Calculated properties

crystal & space group & method & layer thickness between outermost nuclei [Å] & layer strain when freed [%] & layer spacing in the crystal [Å] & shortest contact between layers [Å] \\
\hline
Ba8SrAu6 & R-3 & r2SCAN+rVV10 & 7.26 & 0.0 & 11.24 & 4.78 \\
AgAlP$_2$S$_6$ & C2, monoclinic & r2SCAN+rVV10 & 3.24 & 0.0 & 6.47 & 3.69 \\